First-principles data

bare monoclinic ZrO2(001), ordered monolayer of the carboxylic acid C7H6O2 (R-COOH → RCOO* + H*, R = phenyl, H* on a surface anion), 2.48 molecules per nm², 2 per cell
functional: rev-vdW-DF2
remark: this kind of calculation missed its lab check; includes a rearrangement of the surface
SAM thickness (uncoated surface's top atom to molecules' top atom, H atoms excluded): 5.0 angstrom

bare Rh(111) substrate, ordered monolayer of the carboxylic acid C12H22O2 (R-COOH → RCOO* + ½ H2, R = undec-10-enyl), 5.36 molecules per nm², 1 per cell
functional: rev-vdW-DF2
remark: this kind of calculation missed its lab check
SAM thickness (uncoated surface's top atom to molecules' top atom, H atoms excluded): 16.4 angstrom

bare anatase TiO2(101), ordered monolayer of the sulfonic acid C4H10O3S (R-SO3H → RSO3* + H*, R = butyl, H* on a surface anion), 2.58 molecules per nm², 1 per cell
functional: rev-vdW-DF2
remark: this kind of calculation missed its lab check
SAM thickness (uncoated surface's top atom to molecules' top atom, H atoms excluded): 4.2 angstrom

bare tetragonal W2N(001), of the β-Mo2N type, ordered monolayer of the thiol C12H26S (R-SH → RS* + ½ H2, R = dodecyl), 5.46 molecules per nm², 1 per cell
functional: rev-vdW-DF2
remark: this kind of calculation missed its lab check
SAM thickness (uncoated surface's top atom to molecules' top atom, H atoms excluded): 15.9 angstrom